transition-state theory on rev-vdW-DF2//r²SCAN+rVV10 gives the reaction Ru(tmm)(CO)3 → Ru(tmm)(CO)2* + CO (Ru(tmm)(CO)3 = tricarbonyl(trimethylenemethane)ruthenium) at a full inhibitor layer of (dimethylamino)dimethyl(3,3,3-trifluoropropyl)silane (bound by SiMe2(C2H4CF3)(NMe2) + H* → SiC5H10F3* + C2H7N; 0.7 per nm²) on methylated a-SiO2 slab modeling SiOCH, bearing 2.8 Si-CH3 groups and 1.4 OH groups per nm² (cell footprint 1.45 nm², gas pressure set to 10 Pa) (remark: not checked against measurements; one patch of a glass that a learned potential made; the slab may have a lower form; with estimated vibrations) a log10 of the net rate per site in s⁻¹, ignoring competing reactions (150 °C) of -18.6, a log10 of the net rate per site in s⁻¹, ignoring competing reactions (250 °C) of -15.2 and a log10 of the net rate per site in s⁻¹, ignoring competing reactions (350 °C) of -12.8.